{"compound": "Sn(NH2)2", "space_group": "Cmc21, no. 36", "method": "hybrid DFT (HSE06)", "theoretical E_gap [eV]": 1.0}
{"compound": "Ba2GeC3H2", "space_group": "R-3m, no. 166", "method": "DFT (r2SCAN)", "theoretical E_gap [eV]": 0.0}
{"compound": "Rb2ZrS2F2", "space_group": "C2/m, no. 12", "system": "start: r²SCAN", "method": "GW (G0W0 from r2SCAN)", "theoretical E_gap [eV]": 3.6}
{"compound": "ErMgGa3", "space_group": "Imma, no. 74", "method": "DFT (r2SCAN)", "remark": "4f levels left out", "theoretical E_gap [eV]": 0.0}
{"compound": "inverse spinel Mg2TiO4", "space_group": "Imma, no. 74", "method": "DD-r2SCANH", "theoretical E_gap [eV]": 5.5}
{"compound": "BaHI", "space_group": "P4/nmm, no. 129", "method": "DD-RSH-CAM with spin-orbit coupling", "theoretical E_gap [eV]": 4.4}
{"compound": "Zn2B2O5", "space_group": "P-1, no. 2", "method": "DD-r2SCANH with spin-orbit coupling", "theoretical E_gap [eV]": 7.5}
{"compound": "Li2MgH4", "space_group": "Cmmm, no. 65", "method": "DD-RSH-CAM", "theoretical E_gap [eV]": 6.5}
{"compound": "Si4OCl4", "space_group": "Amm2, no. 38", "method": "hybrid DFT (HSE06)", "theoretical E_gap [eV]": 2.0}
{"compound": "KHg2In2", "space_group": "I4/mmm, no. 139", "method": "DFT (r2SCAN)", "theoretical E_gap [eV]": 0.0}
{"compound": "K3Be2F7", "space_group": "P21/c, no. 14", "method": "hybrid DFT (HSE06)", "theoretical E_gap [eV]": 9.0}
{"compound": "cubic perovskite CsCaF3", "method": "hybrid DFT (HSE06)", "theoretical E_gap [eV]": 9.1}
{"compound": "KAgO", "space_group": "I4/mmm", "method": "G0W0 with spin-orbit coupling", "theoretical E_gap [eV]": 3.2}
{"compound": "ScI3", "space_group": "P63/mmc", "method": "hybrid DFT (HSE06)", "theoretical E_gap [eV]": 2.3}
{"compound": "Lu2O2ICl", "space_group": "P4mm, no. 99", "method": "hybrid DFT (HSE06)", "theoretical E_gap [eV]": 4.1}
{"compound": "Ba2NH", "space_group": "P-3m1, no. 164", "method": "G0W0 with spin-orbit coupling", "theoretical E_gap [eV]": 2.6}
{"compound": "AgCdScI6", "space_group": "P312, no. 149", "method": "DD-r2SCANH with spin-orbit coupling", "theoretical E_gap [eV]": 2.2}
{"compound": "SbTeI", "space_group": "Pnma, no. 62", "method": "HSE06+D3", "theoretical E_gap [eV]": 1.4, "measured": "SbTeI (phase not stated): optical gap = 1.28 eV (in the basal plane, E perpendicular to c)"}
{"compound": "Ba(OH)I", "space_group": "Pnma", "method": "G0W0 with spin-orbit coupling", "theoretical E_gap [eV]": 6.2}
{"compound": "β-SnF2", "method": "hybrid DFT (HSE06)", "theoretical E_gap [eV]": 4.3}
{"compound": "CsClF2", "space_group": "Pnma", "method": "hybrid DFT (HSE06)", "theoretical E_gap [eV]": 6.0}
{"compound": "Na2YbCdSb2", "space_group": "Pmc21, no. 26", "method": "hybrid DFT (HSE06)", "theoretical E_gap [eV]": 0.8}
{"compound": "NaTlSe2", "space_group": "I-42d", "method": "hybrid DFT (HSE06)", "theoretical E_gap [eV]": 1.5}
{"compound": "Na2InAlTe4", "space_group": "I-4", "method": "hybrid DFT (HSE06)", "theoretical E_gap [eV]": 2.5}